Calculated properties

We ran HSE03 on PdAuGa2 (P4/mmm) and found that its density of states within about 0.2 eV of the Fermi level is 0.241 states/eV per atom.
When RhNiTi4 (P4/mmm) (-3% biaxial strain in the (001) plane, other dimensions held) is calculated with DFT (r2SCAN) (remark: doubtful: the average over energy may be far from the value at the Fermi level itself, and can even change the other way), the density of states within about 0.2 eV of the Fermi level is 0.598 states/eV per atom.
When Ti2VSi3 (Amm2) (-1% biaxial strain in the (010) plane) is calculated with LAK, the density of states within about 0.2 eV of the Fermi level is 0.539 states/eV per atom.
We ran DFT-PBEsol on Mn2CoPt2Pd3 (Amm2) and found that its density of states within about 0.2 eV of the Fermi level is 1.084 states/eV per atom, its spin polarisation near the Fermi level is -8.21 % and its largest spin moment on one atom is 3.624 μB.
When SnAgPd (P4/nmm) is calculated with PBEsol+SOC, the density of states within about 0.2 eV of the Fermi level is 0.424 states/eV per atom.
When a freestanding sheet of Nb2S3Te (+0.8% uniaxial strain along a shortest lattice vector) is calculated with DFT (r2SCAN), the density of states within about 0.2 eV of the Fermi level is 0.741 states/eV per atom, the energy relative to the unstrained cell is 0.417 meV/atom and the uniaxial stress, positive in tension is 0.632 N/m.
We ran SOGGA11 on Pd4Ta (I4/m) and found that its density of states within about 0.2 eV of the Fermi level is 0.834 states/eV per atom.
We ran OFR2 on Cu2Pd5Sb (I4/mmm) and found that its density of states within about 0.2 eV of the Fermi level is 0.450 states/eV per atom.
When Zr2AuAl3 (R-3m) is calculated with HSE12, the density of states within about 0.2 eV of the Fermi level is 0.365 states/eV per atom.
We ran mTASK on Ga2ZnPdCa (I-4m2) (at 2.5 GPa) and found that its density of states within about 0.2 eV of the Fermi level is 0.382 states/eV per atom.
We ran DFT (LDA) on PtPdSi2 (P21/m) and found that its density of states within about 0.2 eV of the Fermi level is 0.245 states/eV per atom.
We ran MS-B86bl on AlBaBr6 (Fm-3m) and found that its density of states within about 0.2 eV of the Fermi level is 1.490 states/eV per atom.
When Ni3Ti (Pmmn) is calculated with DFT-PBEsol, the density of states within about 0.2 eV of the Fermi level is 0.492 states/eV per atom and the energy relative to the P63/mmc structure is 57.37 meV/atom.
We ran DFT-PBEsol on Ru3W (Imm2) and found that its density of states within about 0.2 eV of the Fermi level is 0.802 states/eV per atom and its mean Fermi velocity is 4.884 10⁵ m/s.
When Hf2FeCu (P4/mmm) is calculated with hybrid DFT (HSE06), the density of states within about 0.2 eV of the Fermi level is 0.482 states/eV per atom, the mean Fermi velocity is 4.090 10⁵ m/s, the shear modulus (Hill average) is 81.03 GPa, the Young's modulus (Hill average) is 206.6 GPa, the elastic constant C11 is 269.2 GPa and the elastic constant C12 is 79.99 GPa.
We ran r2SCAN+D3(BJ)-ATM on CuPtWNb (Pmm2) and found that its density of states within about 0.2 eV of the Fermi level is 0.642 states/eV per atom and its mean Fermi velocity is 4.135 10⁵ m/s.
When Cu2Pd4YSi (R-3m) is calculated with DFT-PBEsol, the density of states within about 0.2 eV of the Fermi level is 0.468 states/eV per atom.
When RuHfSr2O6 (C2/m) (at 10 GPa) is calculated with vdW-DF2, the density of states within about 0.2 eV of the Fermi level is 0.321 states/eV per atom, the spin polarisation near the Fermi level is -99.76 % and the largest spin moment on one atom is 1.401 μB.
When VIrCoSn (F-43m) is calculated with SOGGA, the density of states within about 0.2 eV of the Fermi level is 0.967 states/eV per atom, the mean Fermi velocity is 1.590 10⁵ m/s, the spin polarisation near the Fermi level is 39.76 % and the largest spin moment on one atom is 1.380 μB.
When NiPt2Si3 (R3m) (-3% biaxial strain in the (11-20) plane) is calculated with HISS, the density of states within about 0.2 eV of the Fermi level is 0.286 states/eV per atom, the energy relative to the unstrained cell is 16.73 meV/atom and the mean in-plane stress, positive in tension is -5.558 GPa.
We ran hybrid DFT (HSE06) on InCu2AgPd2 (P-6m2) (at 4 GPa) and found that its density of states within about 0.2 eV of the Fermi level is 0.246 states/eV per atom.
We ran r2SCAN-L on NbZrHfN3 (P3m1) (on the lattice of HfTiNbN3) and found that its density of states within about 0.2 eV of the Fermi level is 0.323 states/eV per atom.
We ran r2SCAN+SOC on Al4Nb2Lu (I4/mmm) and found that its density of states within about 0.2 eV of the Fermi level is 0.425 states/eV per atom.
When YSe2 (C2/m) (on the lattice of ScSe2) is calculated with rSCAN, the density of states within about 0.2 eV of the Fermi level is 0.155 states/eV per atom.